First-principles data

With r2SCAN meta-GGA, we obtain for neutral antisite Nb on the Hf sublattice in HfZrNbN3 (space group #107) (supercell of 30 atoms) a mean outward shift of the defect site's first shell of neighbours of 0.052 Å and a largest shift of a host atom of 0.098 Å. With rev-vdW-DF2, we obtain for a neutral missing O atom (next to 2 Ge) in SiGeO4 (space group #115) (supercell of 24 atoms) a mean outward shift of the defect site's first shell of neighbours of -0.167 Å and a largest shift of a host atom of 0.171 Å. With DFT-LDA, we obtain for a neutral missing F atom in lithium hexafluoroferrate (space group #162) (supercell of 30 atoms) a mean outward shift of the defect site's first shell of neighbours of 0.198 Å and a largest shift of a host atom of 0.349 Å. With DFT (PBE), we obtain for neutral antisite Fe on the Bi sublattice in rhombohedral bismuth ferrite (space group #161) (supercell of 30 atoms) a mean outward shift of the defect site's first shell of neighbours of -0.234 Å and a largest shift of a host atom of 0.429 Å.